Simulation summary

TiN(111), with a full layer of O in the places of the next N, and H on one O in three, carrying the product of O-H* + CoCp2 → O-Co(C5H5)* + CpH, reaction Co(C5H5)* + H2 → CoH(C5H5)* + H* (with that H on an atom that held the fragment), A = 0.93 nm² per cell
functional: rev-vdW-DF2//r2SCAN+rVV10
remark: not checked against measurements; the precursor's own reaction is doubtful; the reference surface isn't in its lowest form
reaction barrier from the adsorbed state: 0.58 eV
ΔE_TS (vs. separated reactants): 0.46 eV
ΔE_r for forming the adsorbed products from the non-interacting reactants: 0.16 eV

Si(100)-(2×1), with one OH and one H on each dimer, and every OH on the same side of the row, reaction O-H* + Ru(tmm)(CO)3 → O-Ru(CO)3(tmm·H)* (Ru(tmm)(CO)3 = tricarbonyl(trimethylenemethane)ruthenium), 1.18 nm² cell
functional: HSE06-D3(BJ)//r2SCAN+rVV10
remark: r2SCAN+rVV10 missed its lab check on barriers
reaction barrier from the adsorbed state: 1.11 eV
ΔE_TS (vs. separated reactants): 0.49 eV

bare Co(0001), reaction Mo(NtBu)2(NMe2)2 → C12H29MoN4* + H* (by C-H scission; Mo(NtBu)2(NMe2)2 = bis(tert-butylimido)bis(dimethylamido)molybdenum), 1.47 nm² cell
functional: r2SCAN+rVV10
remark: this method missed its lab check on barriers
reaction barrier from the adsorbed state: 0.69 eV
ΔE_TS (vs. separated reactants): -2.15 eV

amorphous Al2O3 with 7.2 OH per nm², reaction [C6H6N]* + WOCl4 → Cl* + [C6H6N]WOCl3 at a full inhibitor layer of aniline (bound by aniline + OH* → C6H6N* + H2O; 4.5 per nm²), 1.11 nm² cell
functional: HSE06-D3(BJ)//r2SCAN+rVV10
remark: not checked against measurements; from a constrained structure, not a true saddle; its electronic state is in doubt; one patch of a glass that a learned potential made; the constraint may raise the top; the slab has a lower form
reaction barrier from the adsorbed state: 1.98 eV